First-principles data

DD-PBE0 on HSE06 geometries predicts that the platinum interstitial ($\mathrm{Pt_{i}}$) in GaN (gallium nitride) (charge +3, spin 1/2, about C1 symmetry, nucleus: Ga with 4 N at 1.82 to 2.22 Å, 1 Pt at 2.40 Å and 2 Ga at 2.63 to 2.73 Å, 2.4 Å from the atom with the most spin) (remark: this charge is never the stable one; the isotropic part lacks core polarization) has a Fermi contact term for ⁶⁹Ga of -64.9 MHz and an axial hyperfine coupling constant b of ⁶⁹Ga (with A∥ = a + 2b) of 3.90 MHz.